Calculated properties

compound & symmetry & theory & calculated VBM–CBM gap [eV] \\
\hline
tetragonal Ir2 Mg1 Nb1 & I4/mmm & r2SCAN & 0.00 \\
hexagonal Fe1 S8 V4 & P6$_3$/mmc & r2SCAN & 0.00 \\
hexagonal B6 Hf2 Nb1 & P6/mmm & r2SCAN & 0.00 \\
monoclinic Hg1 O7 S2 & P2$_1$/c & r2SCAN & 3.36 \\